First-principles data

1. orthorhombic MoIr2Co (space group Amm2): GGA-PBEsol incompressibility 336 GPa
2. tetragonal SrCuF4 (space group I41/a): SevenNet-l3i5 (machine-learned potential) incompressibility 59 GPa
3. Sr2NiCuP2 (space group P-6m2): r2SCAN meta-GGA incompressibility 79 GPa
4. trigonal In4NP3 (space group P3m1): GFN1-xTB (tight binding) incompressibility 65 GPa
5. tetragonal Ti6Ga2C (space group P4/mmm): PET-OMat-S (machine-learned potential) incompressibility 127 GPa
6. Pt8Cu (space group I4/mmm): EAM (force field) incompressibility 280 GPa
7. monoclinic ZnBr3 (space group C2), lattice fixed to that of CdBr3: PET-OMat-S (machine-learned potential) (remark: doubtful: it relaxed to a cell whose proportions differ from the given one's by over 8%) incompressibility 2 GPa
8. orthorhombic PtGeO (space group Pca21): MACE-MPA-0 (machine-learned potential) incompressibility 122 GPa